NaSn2As2 in R-3m was studied in PET-MAD-S 1.6 (machine-learned potential), where its E_f equals -0.30 eV/atom.